formula	symmetry	theory	remark	undoped Seebeck coefficient (third, 300 K) [μV/K]	undoped Seebeck coefficient (third, 600 K) [μV/K]	undoped Seebeck coefficient (third, 900 K) [μV/K]
FeAs4	C2/m	r2SCAN with spin–orbit coupling	The undoped crystal's own electrons and holes change the coefficient by 10 μV/K or more up to 10¹⁸ per cm³ at 300 K, up to 10¹⁹ at 600 K and up to 10²⁰ at 900 K, and the second set's often at heavier doping and lower temperature too. Those values hang on the gap, and on giving electrons and holes the same relaxation time. r2SCAN usually makes a gap too narrow. HSE06 gives these bands a gap of 0.66 eV	-230	-156	-107